- ordered Mg$_{0.25}$Cd$_{0.25}$Zn$_{0.5}$O (Amm2, orthorhombic), [001]–[010] shear strain: +0.75%: PET-OMat-S (machine-learned potential) energy relative to the unstrained cell 0.064 meV/atom, shear stress 0.170 GPa
- ordered SnS$_{0.25}$Se$_{0.5}$Te$_{0.25}$ (Pmmm, orthorhombic), [001]–[010] shear strain: +4.5%: r²SCAN energy relative to the unstrained cell 1.752 meV/atom, shear stress 0.497 GPa
- CuTe$_2$Cl, 2D form, ε$_{biax}$ = +1.2% in plane: PET-MAD-S 1.6+D3(BJ) (machine-learned potential) energy relative to the unstrained cell 1.172 meV/atom, mean in-plane stress, positive in tension 0.299 N/m
- 4H-germanium, +1% isotropic strain within the (0001) plane: PET-OMat-S (machine-learned potential) energy relative to the unstrained cell 2.007 meV/atom, mean in-plane stress, positive in tension 1.313 GPa